Calculated properties

With G0W0@ωB97X-D3(BJ)//ωB97X-D3(BJ), we obtain for gaseous AsOI2 (name: diiodooxoarsenic) (remark: not checked against measurements) a vertical ionization energy from occupied level 19 (counted from the HOMO, degenerate levels as one) of 29.2 eV and a vertical ionization energy from occupied level 20 (counted from the HOMO, degenerate levels as one) of 30.1 eV. Calculations on the band of the Mo-O stretch of O bonded to Mo and Ru (one mode per cell) at the reacting site after the step MoO2Cl2 → MoO2Cl* + Cl* on p(2×2)-O on Ru(0001) at a quarter monolayer in hcp hollows (in-plane cell area of 1.0 nm²) with r²SCAN+rVV10 (remark: the product may have lower forms) yield an avg. bond length (stretching bonds) of 1.770 Å and a longitudinal interatomic force constant (Cartesian IFC) of the bond of 30.7 eV/Å². Calculations on the Al_Hf–V_O center in polar orthorhombic hafnium oxide (Pca21) (charge 0, spin 1/2, on the O site with 4 Hf at a mean 2.18 Å, about C1 symmetry, nucleus: Hf with 6 O at 2.03 to 2.21 Å, with the most spin) with r²SCAN on HSE06 geometries (remark: the electron may be partly the host's own) yield a Voronoi atomic spin population ρ of 0.285 electrons. Calculations on N on O's site next to interstitial Na in α-quartz SiO2 (P3221) (charge -1, spin 1/2, about C1 symmetry, nucleus: Si with 4 O at 1.66 to 1.76 Å, with the most spin) with HSE (remark: this charge is never the stable one; the isotropic part lacks core polarization) yield an eigenvalue of A(²⁹Si) closest to zero of -782 MHz, a middle principal silicon-29 HFC value by magnitude of -790 MHz and a ²⁹Si principal hyperfine coupling constant of largest magnitude of -899 MHz. With RPBE, we obtain for interstitial C at the asymmetric 35.4° grain boundary (1 -4 1)/(-11 -4 5) (Σ27) in bcc W (site ranked 70 of 77 from the most stable by a learned potential, 0.78 solute atoms per nm²) (remark: not checked against measurements) a segregation energy, E_seg = E(segregated) − E(most stable site in bulk W) of -0.22 eV. Calculations on V_O + H near the interface of m-HfO2(001) on amorphous SiO2 (1.5 Å inside the m-HfO2 layer, measured from interface 1) with HSE (remark: one site in one model; the defect moves or rebonds away from this site; includes a wider rearrangement of the stack; not checked against measurements) yield a detachment energy of hydrogen as a free atom, with the charge state staying at -1 of 3.19 eV and a binding energy (positive if bound) relative to a free H atom (Fermi level at the CBM of monoclinic HfO2) of 2.72 eV. Calculations on the reaction AlH(dmap)* → AlH* + dmap* on Al/Cu-terminated η2-CuAl(001) (axes b < c < a) (dmap: 1-dimethylamino-2-propoxide) with RPBE//rev-vdW-DF2 (remark: this method puts whole depositions too far uphill) yield a ΔE_rxn (species adsorbed separately) of 0.50 eV. With r²SCAN ΔSCF on r²SCAN+rVV10 geometries, we obtain for an O atom (bonded to C; one of 5 alike) of intact adsorbed Mo(CO)6 on clean (10-10)-oriented GaN surface (at a coverage of 1.01/nm²) (remark: its lab check passed, but had no case like this) an O 1s binding energy (referenced to the vacuum level of the adsorbate-free surface, calibrated to one measured line) of 538.54 eV. Calculations on attack by H2O2, with retention of its O–O bond, that ruptures the Al–O bond of an Al(OH)F(H2O)-OAl(OH)2(H2O) cluster representing Al2O3 in aqueous medium (3 additional explicit waters, etchant concentration 1 mol/L, via initial coordination of the entering group to the metal) with ωB97M-V/C-PCM//B3LYP-D4 (remark: this method missed its lab check; includes the metal's uptake of water; the metal may hold too few waters; forms with a further bridge, which can be much lower, were left out) yield a relative free energy of the product complex (PC) at 25 °C, with the sum of the isolated reactants set to zero of -16.4 kJ mol⁻¹. Calculations on the point defect Co_Si in sinoite (disilicon dinitride oxide) (charge +1, spin 3, about C1 symmetry, nucleus: Co with 1 O at 1.74 Å and 3 N at 1.80 to 1.91 Å, part of the defect and with the most spin) with r²SCAN on HSE06 geometries (remark: not checked against measurements) yield a CQ(⁵⁹Co) of 69.1 MHz. With optB88-vdW//rev-vdW-DF2, we obtain for cyclo[CCCH2CH2CCHCH2CH] adsorbed on Ir(100) (remark: the same calculation in rev-vdW-DF2 missed its lab check) an energy of formation from CH4(g) and H2(g) of 6.45 eV. Calculations on the first transition state in the aqueous cleavage of the Ge-N bond of GeF3-NH2 (a cluster model of the oxidised surface of a nitride of Ge) by HF with H3O⁺ (3 further explicit waters, etchant at 1 mol/L, its parts already together, associative path; at this point: Ge-F forms and H transfer) with B3LYP-D4/C-PCM yield a Ge-N bond distance (bond to the leaving group) of 1.806 Å, a magnitude of the imaginary frequency ν‡ of 60 cm^-1, a Ge-F distance (forming bond) of 3.206 Å and a ∠(forming bond, bond to LG) of 65 °. With binary-encounter-Bethe (BEB) theory on G0W0 levels//ωB97X-D3(BJ), we obtain for gaseous RuMeF3 (name: trifluoro(methyl)ruthenium) (remark: not checked against measurements; a ground state's spin is unsure) a 100 eV total electron ionisation (EI) cross-section of 11.8 Å², a 200 eV total electron ionisation (EI) cross-section of 10.4 Å², a 500 eV total electron ionisation (EI) cross-section of 6.62 Å² and a 1000 eV total electron ionisation (EI) cross-section of 4.16 Å². With RPBE on r²SCAN geometries, we obtain for an V atom inserted into amorphous W50Si20N30 (relaxation started from the biggest holes in the network, averaged over sites) (remark: the same calculation in r2SCAN missed its lab check; a learned potential made the glass; the glass settled further at some sites; single hops understate the barrier to diffusion) a lowest single-hop migration barrier of 1.48 eV and a solution energy at the saddle point of the lowest-barrier hop, relative to bulk V of 0.77 eV. Calculations on the band of the scissor of BH2 bonded to Si (one mode per cell) at the reacting site after the step BH3(g) → BH2* + H* (at two neighbouring top atoms (bare Si and bare Si)) on Si(111) covered with hydrogen except at the reacting site (in-plane cell area of 1.2 nm²) with r²SCAN+rVV10 (remark: the product may have lower forms) yield a harmonic frequency of 1132 cm^-1 and a harmonic band position after H → D exchange of 864 cm^-1. With DD-r²SCAN, we obtain for Cu on Ti's site in rutile TiO2 (P42/mnm) (net spin 3 μB at charge 0 and 2 μB at charge -1) (remark: the same atoms are lower as another defect; depends on the cell's size; such values missed their lab check) an effective phonon energy at charge 0, 0/-1 configuration coordinate of 30 meV, a Franck–Condon shift dFC in charge state -1, from the geometry of charge state 0 of 1.17 eV, a HR factor, q = -1, starting at the q = 0 geometry of 32, an effective phonon energy at charge -1, 0/-1 configuration coordinate of 32 meV and a full width at half maximum of the emission band at 0 K for electron capture at charge 0 of 0.49 eV. Calculations on P_S in freestanding 1L WS2 (2H phase, biaxial strain ε = −2%) with r²SCAN+rVV10 + SOC (remark: depends on the cell's size; a carrier spreads over the cell; such values missed their lab check) yield a (-/0) acceptor level above the valence band of 0.47 eV, a (-/0) acceptor level below the conduction band of 1.29 eV and a vacuum-aligned ε(0/-1) of -5.18 eV. Calculations on a single Pd adatom at an A step (with a square microfacet) of Al(111) with transition-state theory on r²SCAN+rVV10 (remark: this method missed its lab check on barriers; the adatom is metastable, as it's lower once it enters or rearranges the surface; the prefactor is assumed, and may be tenfold off; only a scale, as the barrier is under 3 kT) yield a single-path rate of adatom descent at the step via atomic exchange at 25 °C of 1.9e+12 s⁻¹, a single-path rate of adatom descent at the step via atomic exchange at 100 °C of 2e+12 s⁻¹, a single-path rate of adatom descent at the step via atomic exchange at 250 °C of 2.1e+12 s⁻¹ and a single-path rate of adatom descent at the step via atomic exchange at 400 °C of 2.2e+12 s⁻¹. Calculations on indium-doped zinc blende ZnO, 12.5% of cation sites, with vacancy compensation on 6.25% of cation sites (fully relaxed, single Zn39In6O48 SQS) with r²SCAN+rVV10 (remark: not checked against measurements) yield an energy above the wurtzite phase of 24.1 meV per formula unit. Calculations on an O atom (neighbours Zn at 1.95 Å (which has 4 O), Ga at 1.96 Å (3 O), Zn at 1.98 Å (4 O), In at 2.21 Å (5 O); 3.21 Å from the defect) at an O vacancy (charge 0; the missing O was bonded to 1 Ga and 2 Zn; nearest metals Zn at 1.3 Å, Ga at 1.6 Å, Ga at 2.8 Å, Zn at 2.9 Å and Zn at 3.4 Å) in amorphous mixed oxide of indium, gallium and zinc in the atomic proportions 1:3:6 (broadened by 1 eV, energy scale aligned to the experimental peak of ZnO) with LAK with a full core hole on r²SCAN geometries (remark: such values missed their lab check; a learned potential made the glass) yield a X-ray absorption onset E_onset at the O K edge (0.25 Mb criterion) of 532.18 eV, a centre of gravity of the oxygen K-edge X-ray absorption spectrum over 528–548 eV of 538.52 eV, a position of the 1st of 2 absorption peaks at the O K edge of 535.7 eV and a position of the 2nd of 2 oxygen K-edge absorption peaks of 537.5 eV. Calculations on a C atom (bonded to 2 F, and to 2 Mo of the surface) of intact adsorbed CF2 on Mo(110)-(2×1)-O (θ = 1/2, 3-fold hollow sites) (at a coverage of 0.89/nm²) with RPBE ΔSCF on r²SCAN+rVV10 geometries (remark: not checked against measurements) yield a XPS chemical shift of C 1s vs. C bonded to 2 F in CF2(g) (adsorbate-free surface work function added) of -6.94 eV. Calculations on a Ga atom (bonded to 4 O; to 5 O without the defect; 3.80 Å from the defect) at an O vacancy holding one H (charge +1; as H on metal; the missing O was bonded to 1 In and 2 Ga; nearest metals Ga at 1.8 Å, In at 2.3 Å, Ga at 3.0 Å, Ga at 3.6 Å and Ga at 3.7 Å) in amorphous indium-gallium oxide (1:5 In:Ga) with LAK on r²SCAN geometries (remark: such values missed their lab check; a learned potential made the glass; includes a lasting rearrangement of the glass) yield a ⁷¹Ga C_Q of -15.2 MHz. With HSE, we obtain for an N vacancy with 2 H atoms added near the interface between SiO2 and the polar faces of GaN (distance from interface 1 1.3 Å, within GaN, (0001) Ga-face in contact with SiO2) (remark: one site in one model; the defect moves or rebonds away from this site; includes a wider rearrangement of the stack; an unsure charge correction; its depth differs with its charge; not checked against measurements) a binding energy (positive if bound) relative to 2 separate atoms of interstitial H 4.8 Å into the GaN (Fermi level at mid-gap of GaN) of 1.74 eV. With rev-vdW-DF2, we obtain for the surface reaction CH3CH(CH)N_ads → CH3C(CH)N_ads + H_ads on CoSi2(110), Co/Si termination (remark: not checked against measurements) a ΔE_rxn (species adsorbed separately) of -0.01 eV. Calculations on a short-circuited metal-insulator-metal stack (metal: Pt(111), insulator: wurtzite Al0.67Sc0.33N(0001)) (8 cation planes thick, ordered alloy with zigzag chains of the rarer cation, fcc Pt strained to fit the film, abrupt single-domain model, with Ru in place of the metal of the electrode's first plane at its top interface, polarized toward the top interface, at the interface that the polarization points toward) with r²SCAN+rVV10 (remark: not checked against measurements) yield an interfacial N–Ru contact density (N in the film, Ru in the electrode) of 3.6 per nm², a d_min(N_film–Ru_electrode) of 2.31 Å, a ⟨d⟩ of N(film)–Ru(electrode) contacts of 2.31 Å, an interfacial Al–Ru contact density (Al in the film, Ru in the electrode) of 14.5 per nm², a d_min(Al_film–Ru_electrode) of 2.56 Å and a ⟨d⟩ of Al(film)–Ru(electrode) contacts of 2.67 Å. Calculations on N-vacancy defect near the interface of an amorphous Al2O3 film on amorphous Si3N4 (3-coordinated site (all Si) in amorphous Si3N4, 1.8 Å away from interface 2) with r²SCAN (remark: one site in one model; shallow levels aren't counted) yield an equilibrium charge state for EF = E_VBM of a-Si3N4 of 3 e and an equilibrium charge state at EF = EC in a-Si3N4 of -1 e. Calculations on the fourth intermediate in the aqueous cleavage of the Si-N bond of SiF3-NHSi(NH2)3 (a cluster model of silicon nitride) by HF with H3O⁺ (3 further explicit waters, etchant at 1 mol/L, its parts already together, associative path; at this point: adduct) with B3LYP-D4/C-PCM yield a Si-N bond distance (bond to the leaving group) of 2.009 Å, a new Si–O bond length of 1.776 Å and a bond angle between the newly attached and departing groups of 89 °. With PBE0-D3(BJ)//ωB97X-D3(BJ), we obtain for the pre-reaction complex of the gas-phase insertion InCl3 + SiHCl → In(SiHCl2)Cl2 (singlet state) (remark: not checked against measurements) a relative enthalpy at 298 K (vs. separated reactants) of -106.5 kJ mol⁻¹. With r²SCAN with semicore states, we obtain for an O atom (bonded to 2 Ga and 1 Zn at 1.84 to 2.33 Å) in amorphous mixed oxide of indium, gallium and zinc in the atomic proportions 1:2:1 (defect-free quenched configuration #7) (remark: such values missed their lab check; a learned potential made the glass) a ¹⁷O quadrupolar coupling constant C_Q of 5.08 MHz. Calculations on the reaction MoH2Cp2* → MoHCp2* + H* on Si-terminated tetragonal MoSi2(112) precovered with 3.6 N(CH3)2 per nm² (in-plane cell area 1.65 nm²) with harmonic transition-state theory on RPBE//rev-vdW-DF2 (remark: any barrier to entering the layer is left out; may be too fast, as any rise to the separated fragments isn't counted) yield a log10 of the probability of reaction per impinging gas molecule at 300 °C, provided the layer does not block it of -33.9. Calculations on an O atom (bonded to 2 In and 2 Zn at 1.96 to 2.33 Å) in amorphous indium-zinc oxide (2:1 In:Zn) (defect-free quenched configuration #4) with LAK on r²SCAN geometries (remark: such values missed their lab check; a learned potential made the glass; the sign means little, as η is near 1) yield a ¹⁷O quadrupolar coupling constant C_Q of 1.56 MHz. With r²SCAN, we obtain for antipolar orthorhombic (Pbca) Hf0.5Zr0.5O2 doped with 3.12 cat.% Sr, charge-compensated by oxygen vacancies on 1.56% of the O sites (epitaxially strained to the (111) plane of the polar phase at +1% biaxial strain, in its own lowest-energy orientation, single Zr16Hf15SrO63 SQS) (remark: not checked against measurements) a total energy difference with respect to the Pca2_1 ferroelectric film of -8.2 meV per formula unit.